Simulation summary

r2SCAN+rVV10 gives t-ZrO$_{2}$:Al (P42/nmc) with 6.25% Al on the cation sublattice and 1.56% charge-compensating V_O on the O sublattice (coherent with the (111) plane of the polar phase at -1% biaxial strain, in its own most stable orientation, one SQS supercell (Zr$_{30}$Al$_{2}$O$_{63}$)) a density of 5.905 g/cm³ and an effective polar phonon frequency of 209 cm-1. r2SCAN+rVV10 gives Al$_{0.83}$Sc$_{0.17}$N (wurtzite), O content 12.5% of anion sites, compensating cation vacancies 4.17% of cation sites (zero external stress, random alloy modelled by one Al$_{38}$Sc$_{8}$N$_{42}$O$_{6}$ SQS) a density of 3.281 g/cm³, an effective polar phonon frequency (perpendicular to c) of 637 cm-1 and an effective polar phonon frequency (along c) of 470 cm-1. r2SCAN+rVV10 gives polar orthorhombic (Pca21) Hf$_{0.5}$Zr$_{0.5}$O$_{2}$ with Yb on 18.8% of the cation sites and compensating vacancies on 4.69% of the O sites (zero external stress, random alloy modelled by one Hf$_{13}$Zr$_{13}$Yb$_{6}$O$_{61}$ SQS) (remark: the polar phase is strongly distorted) a density of 8.393 g/cm³ and an effective polar phonon frequency of 280 cm-1. r2SCAN+rVV10 predicts that t-ZrO$_{2}$ (space group P42/nmc) co-doped with 6.25% Al and 6.25% Ga on cation sites plus 3.12% compensating V_O per O site (zero external stress, random alloy modelled by one Zr$_{28}$Al$_{2}$Ga$_{2}$O$_{62}$ SQS) (remark: the tetragonal cell is distorted, and is tetragonal only on average) has a density of 5.852 g/cm³ and an effective polar phonon frequency of 270 cm-1. rev-vdW-DF2 predicts that solid Mo(C12H21N2)2(NtBu)O (C12H21N2 has SMILES Cc1c(C(C)(C)C)n[n-]c1C(C)(C)C) (molecular crystal, space group P-1, 4 formula units per primitive cell) has a density of 1.253 g/cm³. rev-vdW-DF2 gives solid Ca(C9H19N4)2 (C9H19N4 has SMILES CC(=CC(C)=NN(C)C)[N-]N(C)C) (crystal of discrete molecules packed in P21/c, 4 f.u. in the primitive cell) a density of 1.178 g/cm³ and a lattice constant along the unique axis of 8.445 Å. r2SCAN+rVV10 gives monoclinic (P21/c) Hf0.5Zr0.5O2 with Ga on 3.12% of the cation sites and Ta on 3.12% of the cation sites (stress-free, one quasi-random Hf15Zr15GaTaO64 cell) a density of 8.014 g/cm³ and an effective polar phonon frequency of 345 cm-1. r2SCAN+rVV10 predicts that P42/nmc HfO$_{2}$ with 6.25 cation% Ce layered plane by plane into adjacent cation planes normal to the polar phase's c-axis (supercell of Hf$_{30}$Ce$_{2}$O$_{64}$, σ$_{ij}$ = 0 for all components) has a density of 10.346 g/cm³ and an effective polar phonon frequency of 150 cm-1. r2SCAN+rVV10 gives t-HfO$_{2}$:Er (P42/nmc) with 6.25% Er on the cation sublattice and 1.56% charge-compensating V_O on the O sublattice (coherent with the (001) plane of the polar phase at 0% biaxial strain, in its own most stable orientation, one SQS supercell (Hf$_{30}$Er$_{2}$O$_{63}$)) (remark: the tetragonal cell is distorted, and is tetragonal only on average) a density of 10.378 g/cm³ and an effective polar phonon frequency of 215 cm-1. r2SCAN+rVV10 gives polar orthorhombic (Pca21) HfO$_{2}$ with Ga on 12.5% of the cation sites and Ta on 12.5% of the cation sites (zero external stress, random alloy modelled by one Hf$_{24}$Ga$_{4}$Ta$_{4}$O$_{64}$ SQS) a density of 10.039 g/cm³ and an effective polar phonon frequency of 292 cm-1. DFT (PBEsol) predicts that randomly distributed N vacancies in W$_{2}$N (ditungsten nitride) (I4$_{1}$/amd, no. 141) (12.0 defects per 100 lattice sites, i.e. 36% of the N sublattice) has a density of 18.3 g/cm³ and a volume change from the perfect crystal with as many sites (uncertain by 0.5 points or more) of -3.8 %. DFT (PBEsol) gives randomly placed Al atoms on Rh sites in Rh (Fm-3m) (12.0 per 100 lattice sites) a density of 11.6 g/cm³ and a volume change from the perfect crystal with as many sites (uncertain by 0.5 points or more) of 0.2 %. r2SCAN+rVV10 gives calcium- and titanium-codoped wurtzite AlN, with 16.7% and 16.7% of cation sites occupied, respectively ((0001) film, +3% epitaxial strain, one Al$_{32}$Ca$_{8}$Ti$_{8}$N$_{48}$ SQS supercell) a density of 3.229 g/cm³, an effective polar phonon frequency (perpendicular to c) of 540 cm-1 and an effective polar phonon frequency (along c) of 483 cm-1. r2SCAN+rVV10 predicts that t-HfO$_{2}$:Mg (P42/nmc) with 6.25% Mg on the cation sublattice and 3.12% charge-compensating V_O on the O sublattice (coherent with the (111) plane of the polar phase at +2% biaxial strain, in its own most stable orientation, one SQS supercell (Hf$_{30}$Mg$_{2}$O$_{62}$)) (remark: the tetragonal cell is distorted, and is tetragonal only on average) has a density of 9.976 g/cm³ and an effective polar phonon frequency of 255 cm-1. r2SCAN+rVV10 predicts that t-ZrO$_{2}$:In (P42/nmc) with 6.25% In on the cation sublattice and 1.56% charge-compensating V_O on the O sublattice (coherent with the (001) plane of the polar phase at -2% biaxial strain, in its own most stable orientation, one SQS supercell (Zr$_{30}$In$_{2}$O$_{63}$)) has a density of 6.274 g/cm³ and an effective polar phonon frequency of 241 cm-1. DFT (PBEsol) gives randomly placed interstitial O atoms in Cu (Fm-3m) (2.9 per 100 lattice sites) a density of 9.11 g/cm³ and a volume change from the perfect crystal with as many sites (uncertain by 0.5 points or more) of 3.1 %. r2SCAN+rVV10 gives vitreous Ta$_{3}$N$_{5}$ (from 5 simulation cells, each containing 112 atoms) (remark: a learned potential made the glass) a density of 10.25 g/cm³. rev-vdW-DF2 gives solid In2(dmae)2(Me)4 (molecular crystal, space group Pccn, 4 formula units per primitive cell) a density of 1.697 g/cm³, a shortest lattice constant of 10.200 Å, a middle lattice constant of 11.511 Å and a longest lattice constant of 15.539 Å. r2SCAN+rVV10 gives ZnO (wurtzite), Cd content 33.3% of cation sites (zero external stress, random alloy modelled by one Zn$_{32}$Cd$_{16}$O$_{48}$ SQS) a density of 6.206 g/cm³, an effective polar phonon frequency (perpendicular to c) of 380 cm-1 and an effective polar phonon frequency (along c) of 354 cm-1. DFT (PBEsol) gives site-exchange disorder in Al$_{3}$Sc (scandium trialuminide) (Pm$\bar{3}$m, no. 221) (long-range order parameter S = 0.49, with 1 fully ordered and 0 fully disordered) a density of 2.97 g/cm³ and a volume change from the perfect crystal with as many sites (uncertain by 0.5 points or more) of 4.0 %. r2SCAN+rVV10 gives polar orthorhombic (Pca21) ZrO$_{2}$ with Y on 6.25% of the cation sites and compensating vacancies on 1.56% of the O sites ((001) film, 0% epitaxial strain, one Zr$_{30}$Y$_{2}$O$_{63}$ SQS supercell) a density of 5.942 g/cm³ and an effective polar phonon frequency of 298 cm-1. r2SCAN+rVV10 gives polar orthorhombic (Pca21) ZrO$_{2}$ with La on 12.5% of the cation sites and compensating vacancies on 3.12% of the O sites (zero external stress, random alloy modelled by one Zr$_{28}$La$_{4}$O$_{62}$ SQS) (remark: the polar phase is strongly distorted) a density of 6.045 g/cm³ and an effective polar phonon frequency of 264 cm-1. DFT (PBEsol) gives F randomly substituted for Ru in RuAl (ruthenium monoaluminide) (Pm$\bar{3}$m, no. 221) (2.8 defects per 100 lattice sites, i.e. 6% of the Ru sublattice) (remark: many defects may have changed form on relaxing) a density of 7.72 g/cm³ and a volume change from the perfect crystal with as many sites (uncertain by 0.5 points or more) of 0.7 %. r2SCAN+rVV10 gives wurtzite GaN with Sc on 50% of the cation sites, with the dopants filling whole columns along c (stress-free, Ga24Sc24N48 cell) a density of 4.678 g/cm³, an effective polar phonon frequency (perpendicular to c) of 537 cm-1 and an effective polar phonon frequency (along c) of 440 cm-1. r2SCAN+rVV10 predicts that P42/nmc tetragonal ZrO$_{2}$ containing 6.25% gallium and 6.25% niobium on the metal sites (zero external stress, random alloy modelled by one Zr$_{28}$Ga$_{2}$Nb$_{2}$O$_{64}$ SQS) has a density of 6.049 g/cm³. r2SCAN+rVV10 gives P42/nmc ZrO$_{2}$ containing 1.56% uncompensated V_O per O site (lattice-matched to the (001) plane of the polar phase at -2% biaxial strain, in its own lowest-energy orientation, Zr$_{32}$O$_{63}$ supercell) a density of 6.217 g/cm³ and an effective polar phonon frequency of 241 cm-1. r2SCAN+rVV10 predicts that HfO$_{2}$:Gd,Sc (P21/c monoclinic), Gd on 3.12% and Sc on 3.12% of cation sites, compensating vacancies on 1.56% of O sites (zero external stress, random alloy modelled by one Hf$_{30}$GdScO$_{63}$ SQS) has a density of 9.887 g/cm³ and an effective polar phonon frequency of 344 cm-1. r2SCAN+rVV10 predicts that wurtzite AlN with Zn on 16.7% of the cation sites and Ti on 16.7% of the cation sites ((0001) film at -1% biaxial strain, one quasi-random Al32Zn8Ti8N48 cell) has a density of 3.923 g/cm³, an effective polar phonon frequency (perpendicular to c) of 625 cm-1 and an effective polar phonon frequency (along c) of 556 cm-1. DFT (PBEsol) gives randomly distributed C vacancies in WC (tungsten monocarbide) (P$\bar{6}$m2, no. 187) (2.9 defects per 100 lattice sites, i.e. 6% of the C sublattice) a density of 15.8 g/cm³ and a volume change from the perfect crystal with as many sites (uncertain by 0.5 points or more) of -0.4 %. r2SCAN+rVV10 predicts that P42/nmc-phase HfO$_{2}$ with 6.25% Sc cation substitution, charge-compensated by vacancies on 1.56% of O sites, plus uncompensated vacancies on another 1.56% of O sites (zero external stress, random alloy modelled by one Hf$_{30}$Sc$_{2}$O$_{62}$ SQS) (remark: the tetragonal cell is distorted, and is tetragonal only on average) has a density of 10.122 g/cm³ and an effective polar phonon frequency of 247 cm-1. r2SCAN+rVV10 predicts that t-Hf$_{0.5}$Zr$_{0.5}$O$_{2}$:Gd (P42/nmc) with 6.25% Gd on the cation sublattice and 1.56% charge-compensating V_O on the O sublattice (zero external stress, random alloy modelled by one Hf$_{15}$Zr$_{15}$Gd$_{2}$O$_{63}$ SQS) (remark: the tetragonal cell is distorted, and is tetragonal only on average; the atoms moved further after the cell was relaxed, which leaves some stress) has a density of 8.288 g/cm³. r2SCAN+rVV10 predicts that monoclinic (P21/c) HfO2 with La on 6.25% of the cation sites and F on 3.12% of the anion sites (stress-free, one quasi-random Hf30La2O62F2 cell) has a density of 9.830 g/cm³ and an effective polar phonon frequency of 327 cm-1.